When CH3F adsorbed on the Si-terminated (10-11) surface of hexagonal MoSi2 is calculated with rev-vdW-DF2, the ΔE_ZPE,ads is 0.02 eV, the Bader charge on the adsorbate (net) is -0.03 e, the ΔΦ upon adsorption (1 adsorbate per 1.07 nm²) is -0.31 eV and the harmonic ν_max of the adsorbate is 3038 cm⁻¹. We ran r²SCAN+rVV10 on a C atom (bonded to 3 H and O) of intact adsorbed SiMe3(OMe) on dehydrated a-SiO2 surface carrying free OH groups (1.4 per nm²) alongside strained, exposed Si atoms (θ = 0.69 nm⁻²) (remark: one small patch, and a learned potential made the glass; the surface is metastable, as it has a lower form) and found that its min. C-H bond distance is 1.08 Å, its longest C–H bond length is 1.09 Å, its C–O bond length is 1.47 Å and its z coordinate relative to the highest non-hydrogen atom of the slab without adsorbate is 0.7 Å. When ruthenium incorporated on the carbon sublattice in Ta2AlC (P6_3/mmc) is calculated with RPBE on r²SCAN geometries (remark: not checked against measurements), the heat of solution of ruthenium (references: bulk Ru, diamond-phase carbon) is 6.83 eV. When an undercoordinated C atom substituting for Si in the topmost layer and bonded only to three C near the boundary between SiO2 and the polar faces of 4H-SiC (model 4) (0.9 Å into the 4H-SiC from interface 1, the Si face, (0001), of 4H-SiC against SiO2, total charge +1, reaction: C-H → bare C + H in a nearby bond) is calculated with HISS (remark: one path at one site in one model; the bonds that change differ from those named; the same calculation in HSE06 missed its lab check), the energy of the final state relative to the neutral passivated site alone and a hole at the valence edge of 4H-SiC is 1.71 eV.